Calculations on TaCo3 (R-3m) with DFT (r2SCAN) yield a unscreened plasma energy of free electrons of 2.87 eV, a least unscreened plasma energy over polarisations of 2.67 eV, a lowest plasmon of 10.91 eV, a sunlight absorbed by an opaque piece of 41 %, a daylight through a 10 nm film of 10 % and a width of hyperbolic range of 0.00 eV.
Calculations on CaScIn (P63/mmc) with DFT (r2SCAN) yield a unscreened plasma energy of free electrons of 1.66 eV, a lowest plasmon of 3.99 eV, a width of clear window above plasmon of 0.00 eV, a plasmonic quality −ε1/ε2 at 633 nm of 0.24, a sunlight absorbed by an opaque piece of 43 % and a daylight through a 10 nm film of 33 %.